crystal, symmetry, system, expt., functional, remark, result
orthorhombic Sr4Mn3O10, "Cmce, #64", temperature: 300, -, Boltzmann equation in the hybrid HSE06, without scattering by spins, mean lattice thermal conductivity at 300 K by the Boltzmann equation in HSE06 1.82 W/(m K); lattice thermal conductivity in its worst direction at 300 K by the Boltzmann equation in HSE06 1.18 W/(m K); ratio of the best direction's lattice thermal conductivity to the worst's at 300 K by the Boltzmann equation in HSE06 1.97
hexagonal ordered Ba0.5Ca0.5Au2, "P6/mmm, #191", -, -, r2SCAN, -, formation energy -0.79 eV/atom
cubic GeSe, -, -, "GeSe (Pnma): formation enthalpy -50.3 kJ/mol (298.15 K, fluorine combustion calorimetry)", r2SCAN, -, formation energy -0.14 eV/atom
Ta2VO6, Pbcn, temperature: 300, -, Boltzmann equation in r2SCAN+U, without scattering by spins, mean lattice thermal conductivity in r2SCAN+U at 300 K 7.69 W/(m K); lattice thermal conductivity in its worst direction at 300 K by the Boltzmann equation in r2SCAN+U 5.88 W/(m K); ratio of the best direction's lattice thermal conductivity to the worst's at 300 K by the Boltzmann equation in r2SCAN+U 1.69
tetragonal LiCaN4, "P4/mmm, #123", -, -, r2SCAN, -, root-mean-square Fermi velocity 4.17 10⁵ m/s
tetragonal La3AlO5, "P4/mmm, #123", -, -, r2SCAN, -, contrast of the reflectance between polarisations at 633 nm 2 points; mean ε2 of the transitions between bands from 800 to 2500 nm 3.8; mean absorption of a small sphere in water from 700 to 1350 nm 16.8 μm² per μm³; mean absorption of a small sphere in water from 400 to 700 nm 29.2 μm² per μm³
rhombohedral MgAs2Te4, "R-3m, #166", "temperature: 300, bands: hse06, carriers: electrons, doping: 19", -, "AMSET without the carriers' screening of phonons (r2SCAN's bands fitted to HSE06's, with spin-orbit coupling)", -, mobility of electrons at 300 K by AMSET 349 cm²/(V s); mobility of electrons at 300 K by AMSET along the second-best axis 434 cm²/(V s); share of polar phonons in the pure crystal's scattering of electrons at 300 K 95 %; rate at which polar phonons scatter electrons in the pure crystal at 300 K 28.6 per ps; mobility with 10¹⁹ electrons per cm³ at 300 K by AMSET 304 cm²/(V s); conductivity with 10¹⁹ electrons per cm³ at 300 K by AMSET 487 S/cm
tetragonal LaIr2CdBi2, "P-4m2, #115", -, -, r2SCAN+rVV10, -, shear modulus 24 GPa; Young's modulus 66 GPa
triclinic Cs11BaYZr5As12, "P1, #1", -, -, HSE06, -, calculated least direct gap 1.24 eV; calculated band gap with spin-orbit coupling 1.24 eV
RbNb3Se3, P21/m, "wavelength: 633, thickness: 10", -, "r2SCAN, for the best-conducting or the mean polarisation", -, energy of the lowest plasmon for the best-conducting or the mean polarisation 1.41 eV
Hf4Ti2RhIr5Bi2Sb4, P21/m, -, -, r2SCAN, -, volume 19.8 Å³/atom
Ag3Sn2Ge3P6, I-43m, "temperature: 900, bands: hse06, carriers: electrons, doping: 19", -, "AMSET without the carriers' screening of phonons (r2SCAN's bands fitted to HSE06's, with spin-orbit coupling)", -, mobility of electrons at 900 K by AMSET 136 cm²/(V s); mobility of electrons at 900 K by AMSET along the second-best axis 136 cm²/(V s); share of polar phonons in the pure crystal's scattering of electrons at 900 K 90 %; rate at which polar phonons scatter electrons in the pure crystal at 900 K 27.7 per ps; mobility with 10¹⁹ electrons per cm³ at 900 K by AMSET 117 cm²/(V s); conductivity with 10¹⁹ electrons per cm³ at 900 K by AMSET 347 S/cm
tetragonal NdPdSb2 (103) surface, "P4/nmm, #129", -, -, r2SCAN, -, surface energy 0.80 J/m2
monoclinic Cu3GeO4, "C2/c, #15", temperature: 300, -, "Boltzmann equation in PET-OMat, on a structure that the potential relaxed and DFT didn't", -, "mean lattice thermal conductivity at 300 K by the Boltzmann equation in a learned potential 1.72 W/(m K); lattice thermal conductivity in its best direction at 300 K by the Boltzmann equation in a learned potential 2.34 W/(m K); lattice thermal conductivity in its worst direction at 300 K by the Boltzmann equation in a learned potential 1.23 W/(m K); ratio of the best direction's lattice thermal conductivity to the worst's at 300 K by the Boltzmann equation in a learned potential 1.89; mean lattice thermal conductivity with one isotope of each element at 300 K by the Boltzmann equation in a learned potential 1.72 W/(m K); mean width of the phonons, as a share of their frequency, at 300 K by the Boltzmann equation in a learned potential 5.35 %"
rhombohedral CaMgMn2O4, "R-3m, #166", -, -, HSE06, -, calculated least direct gap 3.74 eV
cubic Ti12Ir2PtSi, "Fm-3, #202", -, -, r2SCAN, -, magnetic moment 0.00 μB/atom
hexagonal ordered Ba0.5Ca0.5Ga2, "P6/mmm, #191", spin-orbit: if heavy, -, r2SCAN, -, "logarithmic mean energy of the phonons that couple in r2SCAN, with any correction for spin-orbit coupling 11.6 meV; London penetration depth without defects in r2SCAN, with any correction for spin-orbit coupling 72 nm; coherence length without defects in r2SCAN, with any correction for spin-orbit coupling 811 nm; product of λ and the phonons' mean square energy in r2SCAN, with any correction for spin-orbit coupling 103 meV²"
Co2NiPt, Cmcm, -, -, r2SCAN, -, magnetic moment 1.31 μB/atom
rhombohedral Ba3La4O9, "R3, #146", -, -, r2SCAN, -, static dielectric constant 29.1
tetragonal CsLiWO4, "I-4, #82", -, -, HSE06, -, magnetic moment 0.00 μB/atom
monoclinic Cu3TiTa3O11, "C2, #5", temperature: 300, -, HSE06, -, mean lattice thermal conductivity with one isotope of each element at 300 K by the Boltzmann equation in HSE06 2.08 W/(m K); share of the heat-carrying phonons' scattering that is by four-phonon collisions at 300 K by the Boltzmann equation in HSE06 14.1 %; free path beyond which half of the heat is carried at 300 K by the Boltzmann equation in HSE06 11.7 nm
hexagonal PbLa3TbSi3O13, "P63, #173", -, -, HSE06, 4f levels left out, calculated band gap 5.94 eV
monoclinic MgAu2O4 (100) surface, "P21/c, #14", -, -, r2SCAN, -, surface energy 0.88 J/m2
tetragonal HgZn2Te2I2, "P-4m2, #115", -, -, r2SCAN+rVV10, -, formation energy -0.47 eV/atom